Calculated properties

1. MnIn2TeO8 in Cmmm, no. 65: r²SCAN+SOC MAE per unit volume 0.16 MJ/m³, magnetic anisotropy energy (MAE) 0.14 meV per magnetic atom
2. CaAg3Zn8 in P3m1, no. 156: r2SCAN unscreened Drude plasma frequency ħω_p 4.34 eV, unscreened plasma energy (minimum over polarisation directions) 4.10 eV, ħω of the lowest plasmon 11.22 eV, −Re(ε)/Im(ε) at a wavelength of 633 nm 0.58, solar energy absorption of an opaque layer 28 %, T_vis of a 10 nm film 18 %
3. Mg3In in P63/mmc, no. 194: r2SCAN 5s orbital population per In atom (occupied states) 1.7, band center ε_5s − EF of occupied In states -5.73 eV, 5p orbital population per In atom (occupied states) 3.6, band center ε_5p − EF of occupied In states -2.65 eV
4. La2AuAl in P4/mmm, no. 123: r2SCAN plasma energy 4.10 eV, rms electron group velocity at EF 4.77 ×10⁵ m/s, ρ0λ product 15.6 ×10⁻¹⁶ Ω m², ħω_p,min 4.06 eV, plasma frequency along the direction where it is highest 4.12 eV, resistivity–mean free path product along the best axis 15.0 ×10⁻¹⁶ Ω m²
5. C12H8N2O4Zn in Fdd2, no. 43: r²SCAN+rVV10 shifted to the HSE06 gap index of refraction for a-polarized light (589 nm) 1.79, index of refraction for b-polarized light (589 nm) 1.85, RI at 589 nm (along c) 1.65
6. Tl3AgTe2Se6 in C2/m, no. 12: r²SCAN+rVV10 calculated band gap Eg 0.00 eV
7. Ni5Pt in Amm2, no. 38: r2SCAN magnetization 0.70 T, spin polarization of the density of states at the Fermi level -77 %
8. WRh5Ir4 in P1: r2SCAN plasma energy 4.95 eV, rms electron group velocity at EF 3.75 ×10⁵ m/s, ρ0λ product 8.40 ×10⁻¹⁶ Ω m², ħω_p,min 4.39 eV, plasma frequency along the direction where it is highest 5.65 eV, resistivity–mean free path product along the best axis 6.89 ×10⁻¹⁶ Ω m²